DFT (r2SCAN) run on KCmW2O8 (C2/c) finished: distance between the nearest tungsten and oxygen atoms = 1.78 Å, Cm–O nearest-neighbor distance = 2.35 Å, distance between the nearest potassium and oxygen atoms = 2.84 Å
r2SCAN+rVV10 shifted to the HSE06 gap run on Hg2CdS3 (Cmc21) finished: refractive index along the a axis at 589 nm = 2.67, RI at 589 nm (along b) = 2.67, refractive index n in the crystallographic c direction at λ = 589 nm = 2.70
DFT (r2SCAN) run on trigonal Y₆MgSi₂S₁₄ (P3, #143) finished: basal-plane hole effective mass = 3.1 m_e, hole effective mass along c = 1.7 m_e
DFT (r2SCAN) run on tetragonal AcBi₂O₄At (P4/mmm, #123) finished: average net Bader charge per Bi atom = 1.79 e, average net Bader charge per Ac atom = 2.30 e, average net Bader charge per O atom = -1.32 e, average net Bader charge per At atom = -0.58 e
hybrid DFT (HSE06) run on rhombohedral rubidium ruthenium oxide (Rb₃Ru₂O₈) (R-3m, #166) finished: computed bandgap energy = 0.12 eV
r2SCAN+rVV10 run on triclinic ReBr₂Cl₃ (P-1, #2) finished: volume = 25.9 Å³ per atom
r2SCAN+rVV10 run on hexagonal sodium strontium aluminum arsenide (Na₃Sr₃AlAs₄) (P6₃mc, #186) finished: enthalpy of formation = -1.05 eV/atom
DFT (r2SCAN) run on Ir5Al (Cmmm) finished: interband imaginary permittivity ε″ at 0.5 eV = 92, interband imaginary permittivity ε″ at 0.75 eV = 72, interband imaginary permittivity ε″ at 1 eV = 63, interband imaginary permittivity ε″ at 1.25 eV = 56, interband imaginary permittivity ε″ at 1.5 eV = 50, interband imaginary permittivity ε″ at 2 eV = 39
r2SCAN+rVV10 run on Ta4Ni3Te16 (C2/m) finished: distance between the nearest nickel and tellurium atoms = 2.54 Å, distance between the nearest tantalum and tellurium atoms = 2.66 Å
DFT (r2SCAN) run on hexagonal barium gold oxide (BaAuO₂) (P6₃/mmc, #194) finished: unsigned on-site spin magnetic moment (Au, w/ SOC) = 0.26 μ_B, unsigned on-site spin magnetic moment (O, w/ SOC) = 0.30 μ_B, total spin magnetization with SOC = 0.97 μB per formula unit
r2SCAN+rVV10 shifted to the HSE06 gap run on RbTl2HoCl6 (R3) finished: refractive index perpendicular to the c axis at 589 nm = 1.85, refractive index n in the crystallographic c direction at λ = 589 nm = 1.82
DFT (r2SCAN) run on hexagonal titanium zinc telluride (Ti₆ZnTe₂) (P-62m, #189) finished: interband imaginary permittivity ε″ at 0.5 eV = 74, interband imaginary permittivity ε″ at 0.75 eV = 55, interband imaginary permittivity ε″ at 1 eV = 43, interband imaginary permittivity ε″ at 1.25 eV = 32, interband imaginary permittivity ε″ at 1.5 eV = 27, interband imaginary permittivity ε″ at 2 eV = 21